- amorphous indium gallium zinc oxide with an atomic ratio of In:Ga:Zn = 1:3:2, H atom (of a hydroxyl; nearest O at 0.998 and 1.61 Å; its O has Zn at 1.94 Å (which has 4 O), Zn at 1.98 Å (4 O), Zn at 2.16 Å (4 O)) at interstitial H (charge +1; as a hydroxyl; nearest metals Zn at 2.2 Å, Zn at 2.4 Å, Ga at 2.4 Å, Zn at 2.5 Å and Zn at 2.5 Å): LAK on r²SCAN geometries (remark: such values missed their lab check, which had only other elements; a learned potential made the glass) nuclear quadrupole coupling constant C_Q of ²H 0.191 MHz, EFG asymmetry parameter η 0.03